DFT results

Calculations on BeAg2SnSe4 (I-42m) with PBEsol yield a D(E) averaged from about 0.4 eV below to about 0.4 eV above E_F of 0.191 states/eV per atom. With r²SCAN, we obtain for VCu5 (P2/m) a D(E) averaged from about 0.4 eV below to about 0.4 eV above E_F of 0.549 states/eV per atom, an electron spin polarization in an energy window around E_F of 24.59 % and a maximum local spin moment of 2.088 Bohr magnetons. Calculations on a neutral rhodium vacancy (V(Rh)) in Nb2RhAl3 (P6_3/mmc) (supercell size: 36 atoms) with PBEsol yield a D(E) averaged from about 0.4 eV below to about 0.4 eV above E_F of 0.612 states/eV per atom. Calculations on a lead substitutional on molybdenum (Pb(Mo)) (next to 8 Mo and 4 Ru) in Mo5Ru8Co (Cm) (substituted fraction x = 1/15) with r²SCAN yield a D(E) averaged from about 0.4 eV below to about 0.4 eV above E_F of 0.930 states/eV per atom. With HSE06, we obtain for a neutral Ge vacancy (site 2 of 4) in Y3Mn2Ge7 (P2/m) (24-atom cell) a D(E) averaged from about 0.4 eV below to about 0.4 eV above E_F of 0.388 states/eV per atom, an electron spin polarization in an energy window around E_F of -10.33 %, a net μ_spin per cell of 12.79 Bohr magnetons and a maximum local spin moment of 3.519 Bohr magnetons. With r2SCAN+SOC, we obtain for LaPdZn (Pnma) a D(E) averaged from about 0.4 eV below to about 0.4 eV above E_F of 0.639 states/eV per atom. With HSE03, we obtain for a cadmium substitutional on zinc (Cd(Zn)) (site 1 of 3) in YbZn11 (I4_1/amd) (substituted fraction x = 1/22) a D(E) averaged from about 0.4 eV below to about 0.4 eV above E_F of 0.173 states/eV per atom. Calculations on a nickel substitutional on palladium (Ni(Pd)) in Cr3PdN (R-3m) (substituted fraction x = 1/7) with r²SCAN yield a D(E) averaged from about 0.4 eV below to about 0.4 eV above E_F of 0.961 states/eV per atom, an electron spin polarization in an energy window around E_F of 33.06 %, a net μ_spin per cell of 39.68 Bohr magnetons and a maximum local spin moment of 2.110 Bohr magnetons. With OFR2, we obtain for a neutral indium-on-antimony antisite defect (In(Sb)) (site 4 of 4) in In5AlAs2Sb4 (Pmm2) (supercell size: 24 atoms) a D(E) averaged from about 0.4 eV below to about 0.4 eV above E_F of 0.410 states/eV per atom. Calculations on Ca5InGa2 (Fmmm) with HSE06 yield a D(E) averaged from about 0.4 eV below to about 0.4 eV above E_F of 0.539 states/eV per atom. With r²SCAN, we obtain for neutral nitrogen in an interstitial position (N(i)) in RhPtNiAl3 (P4mm) (supercell size: 24 atoms) a D(E) averaged from about 0.4 eV below to about 0.4 eV above E_F of 0.331 states/eV per atom. With LDA, we obtain for Zr substituting for Ga in Cr2GaC MAX phase (P63/mmc) (12.5% Zr) a D(E) averaged from about 0.4 eV below to about 0.4 eV above E_F of 0.873 states/eV per atom.